formula; symmetry; functional; abs. cross section per particle volume (small sphere in water, 400–700 nm) [μm²/μm³]; abs. cross section per particle volume (small sphere in water, 700–1350 nm) [μm²/μm³]
Rh9 Ti2 W1; P4/mmm, #123; r2SCAN meta-GGA; 5.7; 2.5
In1 Rh6 Zn5; Immm, #71; r2SCAN meta-GGA; 19; 8.1
Mg15Zn; P-6m2; r2SCAN meta-GGA; 4.1; 1.0
SrNi2Ga9; P6/mmm; r2SCAN meta-GGA; 10; 3.0
In4 Mg1 Pd2 Sr1; Amm2, #38; r2SCAN meta-GGA; 18; 4.5
Pt3 Rh4 V1; I4/mmm, #139; r2SCAN meta-GGA; 7.1; 1.7
Ga1 Pt3 Sn4 Y2; P-4m2, #115; r2SCAN meta-GGA; 14; 5.4
Pd2 Sn2 Y1; P4/nmm, #129; r2SCAN meta-GGA; 23; 6.2
Co2 La8 Sr1; C2/m, #12; r2SCAN meta-GGA; 17; 4.5
TbNi2B2; C2/c; r2SCAN meta-GGA; 19; 6.1
Al3 Pd2 Pt3; Immm, #71; r2SCAN meta-GGA; 21; 4.8
Fe6Co; R-3; r2SCAN meta-GGA; 15; 5.9